| Compound | Functional | Remark | Energy barrier for passing through the monolayer from its lowest-energy site [eV] |
|---|---|---|---|
| isolated Y atom on substrate-free 1T-SnS2 single layer with a cross-layer S vacancy pair on nearest-neighbour top and bottom sites | HSE06+rVV10 on r²SCAN+rVV10 geometries | not checked against measurements | 2.57 |
| one Mo atom on free-standing monolayer 1H-WSe2 with one W vacancy | rev-vdW-DF2 on r²SCAN+rVV10 geometries | not checked against measurements; leaving the opening costs more | 8.25 |
| single V atom on S-deficient freestanding monolayer 1T-SnS2, with a closest pair of S atoms removed from the top and bottom surfaces | rev-vdW-DF2 on r²SCAN+rVV10 geometries | not checked against measurements; may not be converged; assumes that the spin changes freely; a lower state that displaces an atom of the sheet isn't counted | 1.56 |
| individual Ir atom on a free-standing 1H-WSe2 membrane with a single-atom W vacancy | HSE06+rVV10 on r²SCAN+rVV10 geometries | not checked against measurements; leaving the opening costs more | 5.11 |
| single-atom Fe on a suspended graphene sheet with a 4O-substituted divacancy rim | HSE06+rVV10 on r²SCAN+rVV10 geometries | not checked against measurements; a lower path may be missing; assumes that the spin changes freely; a lower state that displaces an atom of the sheet isn't counted | 2.08 |
| individual Sn atom on a free-standing 1H-WS2 membrane with a single-atom W vacancy | HSE06+rVV10 on r²SCAN+rVV10 geometries | not checked against measurements; leaving the opening costs more | 2.39 |
| one Ti adatom on freestanding perfect 1H-WSe2 monolayer with the in-plane lattice expanded by 6% biaxially | r²SCAN+rVV10 | not checked against measurements; may not be converged; the highest hop lies on one face, not in the crossing; assumes that the spin changes freely | 3.04 |
| single cobalt adatom on suspended monolayer MoTe2 (1H polytype) without defects | HSE06+rVV10 on r²SCAN+rVV10 geometries | not checked against measurements | 2.54 |
| lone Ta atom on free-standing trigonal-prismatic (1H) monolayer MoS2 with two O replacing the stacked S pair of one column | rev-vdW-DF2 on r²SCAN+rVV10 geometries | not checked against measurements; a lower state that displaces an atom of the sheet isn't counted | 2.92 |
| Zn/1H-WSe2 monolayer with one upper-face Se monovacancy (one Zn atom, no substrate) | r²SCAN+rVV10 | not checked against measurements | 4.09 |
| single Ni adatom on a free-standing pristine InSe monolayer | RPBE on r²SCAN+rVV10 geometries | not checked against measurements | 1.40 |
| In adatom on free-standing DV-graphene | HSE06+rVV10 on r²SCAN+rVV10 geometries | not checked against measurements; leaving the opening costs more | 1.27 |
| Ag on free-standing graphene with a quadruple vacancy formed by removing one C and its three nearest neighbours | rev-vdW-DF2 on r²SCAN+rVV10 geometries | not checked against measurements; leaving the opening costs more; this method shows no barrier at that structure | -0.17 |
| Pt/GaSe monolayer with one upper-face Se monovacancy (one Pt atom, no substrate) | RPBE on r²SCAN+rVV10 geometries | not checked against measurements; the path crosses beside the opening | 3.43 |
| one Ga atom on free-standing graphene with a trivacancy | rev-vdW-DF2 on r²SCAN+rVV10 geometries | not checked against measurements; the path didn't fully converge; leaving the opening costs more | 1.51 |
| Nb/1T-PtS2 monolayer with one upper-face S monovacancy (one Nb atom, no substrate) | RPBE on r²SCAN+rVV10 geometries | not checked against measurements; assumes that the spin changes freely; a lower state that displaces an atom of the sheet isn't counted | 1.77 |
| single Mg adatom on a free-standing pristine InSe monolayer | rev-vdW-DF2 on r²SCAN+rVV10 geometries | not checked against measurements; may not be converged | 1.43 |
| Al/GaSe monolayer with one upper-face Se monovacancy (one Al atom, no substrate) | HSE06+rVV10 on r²SCAN+rVV10 geometries | not checked against measurements; may not be converged; a lower state that displaces an atom of the sheet isn't counted | 2.54 |
| single platinum atom on free-standing graphene with a divacancy whose 4 rim carbons each carry one H | RPBE on r²SCAN+rVV10 geometries | not checked against measurements; the highest hop lies on one face, not in the crossing; a lower state that displaces an atom of the sheet isn't counted | 1.20 |
| individual Y atom on a free-standing 1H-WS2 membrane with a single-atom W vacancy | rev-vdW-DF2 on r²SCAN+rVV10 geometries | not checked against measurements; leaving the opening costs more | 3.59 |
| h-BN monolayer, free-standing, with a 21.8° tilt grain boundary of 5- and 7-membered rings with like-atom N-N bonds, and one Al atom | rev-vdW-DF2 on r²SCAN+rVV10 geometries | not checked against measurements; the highest hop lies on one face, not in the crossing | 2.22 |
| single iridium adatom on suspended monolayer MoTe2 (1H polytype) without defects | HSE06+rVV10 on r²SCAN+rVV10 geometries | not checked against measurements | 2.83 |
| lone platinum adatom on suspended monolayer 1H-MoTe2 with one oxygen dopant replacing an Te atom of the upper face | rev-vdW-DF2 on r²SCAN+rVV10 geometries | not checked against measurements | 0.98 |
| single Cr adatom on a free-standing pristine GaSe monolayer | rev-vdW-DF2 on r²SCAN+rVV10 geometries | not checked against measurements | 0.98 |